Simulation summary

Within AM05, the (111) surface of CoPd3 [Pm-3m] (4.5 Å film) is found to have a work function of 5.13 eV.

A neutral vacancy on the Ga sublattice (site 1 of 4) in InGa2As3 [No. 156] (36 atoms/cell) was studied in PBEsol (remark: doubtful: the moment doesn't fit the electron count, so bands are partly filled on this k-mesh), where its net spin moment of the cell equals 1.804 μB and its largest spin moment on one atom equals 0.177 μB.

ZrGa3(1 0 0) [No. 139] (7.8 Å slab) was studied in r2SCAN, where its density of states within about 0.2 eV of the Fermi level equals 0.602 states/eV per atom.

A sheet of 1T-TiSe2 [P-3m1] (1 layer) was studied in rSCAN (remark: doubtful: it includes the strain energy of another functional's geometry), where its formation energy equals -1.27 eV/atom.

Within PBEsol, RuCoNi [No. 11] is found to have a shortest distance between two atoms of 2.469 Å.

SrCaTi2O6 [No. 121] was studied in PBE (remark: doubtful: the cell and its end members may not have kept one structure), where its energy of mixing from SrTiO3 and CaTiO3 in the I4/mcm structure equals 7.117 meV/atom.

Cd at the Zn position in ZnAl3C3 [No. 160] (25% Cd-doped) was studied in PBE (remark: doubtful), where its density of states within about 0.4 eV of the Fermi level equals 0.394 states/eV per atom.

Within PBE, ordered Si0.5Ge0.5(11-20) [No. 187] (11.7 Å thick hydrogen-passivated film) is found to have a calculated band gap of 1.04 eV. In experiments on Si0.5Ge0.5 (alloy, amorphous), the optical gap is 1.43 eV (film, hydrogenated a-Si,Ge:H, about 50 at.% Ge, magnetron sputtered, Tauc plot).

Within vdW-DF-C09, a neutral vacancy on the H sublattice in cubic lutetium dihydride (24-atom supercell, Lu-rich conditions) (remark: doubtful: it includes the strain energy of another functional's geometry) is found to have a formation energy of 0.33 eV.

Within LDA, a neutral vacancy on the Br sublattice in GeBrI [No. 156] (relative to the pure elements, supercell of 27 atoms) (remark: doubtful: it includes the strain energy of another functional's geometry) is found to have a formation energy of 3.03 eV.

Within r2SCAN, ordered Hf0.5Zr0.5C(10-10) [No. 166] (5.7 Å slab) is found to have a density of states within about 0.2 eV of the Fermi level of 0.543 states/eV per atom.

Within PBEsol, an isolated sheet of HgGeBr5Cl is found to have a formation energy of -0.64 eV/atom.

Within PET-OMat-S (machine-learned potential), ordered W0.5Mo0.5(0 1 0) [No. 74] (6.7 Å slab) is found to have a surface energy of 3.04 J/m2.

A neutral vacancy on the O sublattice (next to 2 Hf and 2 Ti) in ordered Hf0.5Ti0.5O2 [No. 7] (24 atoms/cell) was studied in HSE06, where its calculated widest gap near the Fermi level equals 2.833 eV and its calculated gap between filled and empty levels equals 1.575 eV. In experiments on Hf0.5Ti0.5O2 (orthorhombic, Pbcn), the optical gap is 3.42 eV (film, annealed, indirect allowed transition, XPS Hf:Ti 0.38:0.62, optical absorption).

Within LDA, a neutral vacancy on the Al sublattice (next to 4 As) in Al2Ga2PAs3 [No. 6] (32 atoms/cell) (remark: doubtful: the moment doesn't fit the electron count, so bands are partly filled on this k-mesh) is found to have a net spin moment of the cell of 1.536 μB and a largest spin moment on one atom of 0.105 μB.

As substituting for Ge in GeSi4C [P3m1] (under -2% of biaxial strain in the (0001) plane (on the ordered crystal's own axes), 1 in 4) was studied in PBEsol, where its substitution energy equals -0.06 eV.